Simulation summary

trigonal Lu$_2$SSeH$_2$ in P$\bar{3}$m1 | HISS+SOC | calculated E$_g$ (direct) 3.183 eV
rhombohedral Ca$_2$HgO$_3$ in R$\bar{3}$m | MACE-MPA-0 (machine-learned potential) | Voigt–Reuss–Hill shear modulus 23.30 GPa | Hill-averaged Young's modulus 63.77 GPa | c$_{11}$ 120.8 GPa | c$_{12}$ 43.96 GPa | c$_{13}$ 48.37 GPa | c$_{33}$ 237.0 GPa
RbAlPH in P63mc | optPBE-vdW (remark: without LO-TO splitting) | highest optical phonon frequency at Γ 1653 cm^-1
CaCu2InS4 in I-42m | PET-MAD-S 1.6 (machine-learned potential) (remark: without LO-TO splitting) | highest optical phonon frequency at Γ 346 cm^-1